Calculated properties

At the DFT-r2SCAN level, recoil-free γ-ray resonance absorption by iridium-193 in Ir1 Si1 Y2 in P2_1/m, no. 11 shows a quadrupolar splitting for Ir of 5.17 mm/s, a principal EFG component V_zz at the Ir site of 31.0 ×10²¹ V/m² and an electric field gradient asymmetry η at the iridium nucleus of 0.71. According to DFT-r2SCAN, Pt8 Si1 in I4/mmm, no. 139 has a principal EFG component V_zz at the Si site of 0.13 ×10²¹ V/m². At the r2SCAN+SOC level, CrNiPd4 in C2/m shows a m_orb(Cr) for M ∥ [0.25 1 −0.02] of 0.016 μB, a m_orb(Ni) for M ∥ [0.25 1 −0.02] of 0.075 μB, a m_orb(Cr) for M ∥ [−0.76 1 −0.36] of 0.015 μB and a m_orb(Ni) for M ∥ [−0.76 1 −0.36] of 0.075 μB. At the DFT-r2SCAN level, recoil-free γ-ray resonance absorption by gold-197 in Au1 Nb2 Pt1 in Cmmm, no. 65 shows a quadrupolar splitting for Au of -1.78 mm/s, a principal EFG component V_zz at the Au site of -16.5 ×10²¹ V/m² and an electric field gradient asymmetry η at the gold nucleus of 0.29. At the DFT-r2SCAN level, recoil-free γ-ray resonance absorption by gold-197 in Au2 La1 Pd4 in I4/mmm, no. 139 shows a quadrupolar splitting for Au of -0.83 mm/s, a principal EFG component V_zz at the Au site of -7.84 ×10²¹ V/m² and an electric field gradient asymmetry η at the gold nucleus of 0.00. At the r2SCAN+SOC level, C1 Fe3 Ga1 in R-3m, no. 166 shows an orbital moment μ_L of Ga for spins parallel to the c axis of -0.003 μB and an orbital moment μ_L of Ga for spins parallel to the a axis of 0.002 μB. At the DFT-r2SCAN level, Li3 Mn1 O6 Pb1 in P1, no. 1 shows a modulus of the Mn atomic spin moment with SO coupling of 1.83 μB. According to DFT-r2SCAN, amorphous Ni51Ta24Zr14P11 (remark: a learned potential made the glass; the density missed its lab check) has an elastic modulus (E) of 120.031 GPa, a mean coordination by solid-angle shells of 11.840 and a mean bond length by solid-angle shells of 2.735 Å. At the r2SCAN+rVV10 level, recoil-free γ-ray resonance absorption by gold-197 in Ag1 Au1 Cl6 Fr2 in I4/mmm, no. 139 shows a quadrupolar splitting for Au of -0.42 mm/s, a principal EFG component V_zz at the Au site of -3.96 ×10²¹ V/m² and an electric field gradient asymmetry η at the gold nucleus of 0.00. According to DFT-r2SCAN, Al2 Au1 Ir2 Mn1 Ti2 in P-4m2, no. 115 has a principal EFG component V_zz at the Mn site of 0.04 ×10²¹ V/m² and a principal EFG component V_zz at the Au site of 4.26 ×10²¹ V/m². At the DFT-r2SCAN level, NbAl3 on Ga2AsSb(001) shows an interface energy per unit area of 1.45 J m-2. At the HSE06+SOC level, Ge4 S1 Se3 in P-1, no. 2 shows a Seebeck coefficient along the maximum-conductivity direction at zero doping and T = 600 K of -731 uV/K, a 600 K undoped thermopower along the axis of second-highest σ of -627 uV/K and a Seebeck coefficient S of the undoped material at 600 K along the principal axis of lowest conductivity of -362 uV/K. At the r2SCAN+SOC level, Cr1 K1 O4 Sn1 in Pm, no. 6 shows a Cr orbital moment for magnetization along [104] of -0.026 μB. At the r2SCAN with HSE06 band edges level, the Mo_{V} defect in β-AgVO3 in Cm, no. 8 (2a site (0.42, 0, 0.64), in equilibrium with the host's decomposition products) shows a formation energy ΔE_f with the Fermi level at the center of the bandgap of 0.17 eV. According to r2SCAN+SOC, hole transport in Ge2 Sb2 Se5 in P-3m1, no. 164 (remark: The undoped crystal's own electrons and holes change the coefficient by 10 μV/K or more up to 10¹⁸ per cm³ at 600 K and up to 10¹⁹ at 900 K, and the second set's often at heavier doping and lower temperature too. Those values hang on the gap, and on giving electrons and holes the same relaxation time. r2SCAN usually makes a gap too narrow. HSE06 gives these bands a gap of 0.38 eV) has a Seebeck coefficient (1e+21 cm⁻³ doping, 600 K) of 92 uV/K. According to r2SCAN+SOC, Co1 Ni8 in I4/mmm, no. 139 has a magnetocrystalline anisotropy constant of 0.58 MJ/m³, an anisotropy energy E_ani of 0.038 meV per magnetic atom, a μ₀H_K of 1.5 T, a magnetic hardness parameter of 0.91 and a theoretical limit of the magnetic energy product (BH)_max of 175 kJ/m³. According to r2SCAN with HSE06 band edges, the Ti_{Al} defect in Al1 F6 Ga1 in R-3, no. 148 (in the growth environment that most promotes this defect) has a formation energy ΔE_f with the Fermi level at the center of the bandgap of -0.94 eV. At the r2SCAN+U shifted to the HSE06 gap level, Dy1 O3 V1 in P2_1/c, no. 14 shows a real part of the refractive index for E ∥ b at 589 nm of 2.17, a n(589 nm) at 3° from c of 2.19 and a refractive index n for 589 nm light polarised nearly normal to the b–c plane of 2.35. At the r2SCAN with HSE06 band edges level, Sb on Sn's site in chalcopyrite ZnSnN2 in I-42d (remark: further charges may be stable) shows a trap level E_t − E_v (+1/0) of 1.17 eV. According to GW (G₀W₀@r2SCAN), cubic La2O3 in Ia-3, no. 206 has a calculated minimum direct band gap of 5.44 eV, a calculated E_g (with SOC) of 5.27 eV and a calculated spin-orbit-corrected direct band-gap energy of 5.38 eV. Experiment gives La2O3 (C-form, Ia-3) an optical gap of 5.6 eV (film, onset of strong absorption, UV absorption edge). According to r2SCAN+rVV10, Ce2SiCl2 in R-3m has a mean atoms-in-molecules (AIM) basin volume for Ce of 22.7 Å3, a mean atoms-in-molecules (AIM) basin volume for Si of 34.6 Å3 and a mean atoms-in-molecules (AIM) basin volume for Cl of 33.4 Å3. According to r2SCAN with HSE06 band edges, the La_{Ba} defect in Ba1 Ca1 Ga4 O8 in Imm2, no. 44 (in the growth environment that most promotes this defect) (remark: further charges may be stable) has a formation energy ΔE_f with the Fermi level at the center of the bandgap of -0.27 eV. At the DFT-r2SCAN level, Cu1 Ir2 Ru1 in P4/mmm, no. 123 shows an absolute value of the nuclear quadrupole coupling constant of iridium of 199 MHz and a maximum iridium nuclear quadrupole resonance (NQR) frequency of 99.3 MHz. At the r2SCAN+SOC level, In1 Pd9 V2 in P4/mmm, no. 123 shows a magnetocrystalline anisotropy constant of -0.19 MJ/m³ and an anisotropy energy E_ani of -0.11 meV per magnetic atom. At the r2SCAN+rVV10 level, recoil-free γ-ray resonance absorption by iridium-193 in I2 Ir1 La4 Pt1 in P2/m, no. 10 shows a quadrupolar splitting for Ir of -2.64 mm/s, a principal EFG component V_zz at the Ir site of -15.3 ×10²¹ V/m² and an electric field gradient asymmetry η at the iridium nucleus of 0.85. At the r2SCAN+rVV10 level, the orthorhombic Ti3B4(001)/cubic HfO2(111) interface shows an interface dipole Δ of 0.62 eV. At the r2SCAN with HSE06 band edges level, Nb on Ti's site in Zr3TiO8 in I-42m (remark: further charges may be stable) shows a trap level E_t − E_v (+1/0) of 4.36 eV and a donor ionization energy (+1/0) of 0.77 eV. According to r2SCAN+SOC, Mn1 Ni1 Pd2 in P4/mmm, no. 123 has an orbital moment μ_L of Mn for spins parallel to the c axis of 0.013 μB, an orbital moment μ_L of Pd for spins parallel to the c axis of 0.024 μB, an orbital moment μ_L of Mn for spins parallel to the a axis of 0.009 μB and an orbital moment μ_L of Pd for spins parallel to the a axis of 0.021 μB. According to DFT-r2SCAN, recoil-free γ-ray resonance absorption by gold-197 in Au1 Ca1 Rh1 Si2 in I-4m2, no. 119 has a quadrupolar splitting for Au of 0.35 mm/s, a principal EFG component V_zz at the Au site of 3.33 ×10²¹ V/m² and an electric field gradient asymmetry η at the gold nucleus of 0.00. According to DFT-r2SCAN, KH4C2PO6 in P21 has a K RMS displacement per axis at 0 K of 0.066 angstrom, a H RMS displacement per axis at 0 K of 0.132 angstrom, a C RMS displacement per axis at 0 K of 0.064 angstrom, a P RMS displacement per axis at 0 K of 0.048 angstrom and an O RMS displacement per axis at 0 K of 0.071 angstrom. At the r2SCAN with HSE06 band edges level, the Te_{V} defect in O9 Te2 V2 in P2_1/c, no. 14 (Wyckoff 4e, fractional coordinates (-0.0, 0.25, 0.04), defect formation energy minimized over allowed chemical potentials) shows a formation energy (charge +1, Fermi level at VBM) of -1.00 eV, a formation energy (charge 0, Fermi level at VBM) of 1.34 eV and a formation energy (charge -1, Fermi level at VBM) of 3.85 eV. At the DFT-r2SCAN level, recoil-free γ-ray resonance absorption by iridium-193 in Cu7 Ir1 Zn3 in Cm, no. 8 shows a quadrupolar splitting for Ir of -0.75 mm/s, a principal EFG component V_zz at the Ir site of -4.46 ×10²¹ V/m² and an electric field gradient asymmetry η at the iridium nucleus of 0.74.